First-principles data

Q: What does HISS give for ZrInAl2 in I-4m2?
A: The electronic DOS in a window of about ±0.2 eV centered on the Fermi energy is 0.262 states/eV per atom and the avg. Fermi velocity v_F is 8.056 10⁵ m/s.

Q: What does AM05 give for ScTiCu4GeAl in P4/mmm?
A: The electronic DOS in a window of about ±0.2 eV centered on the Fermi energy is 0.355 states/eV per atom.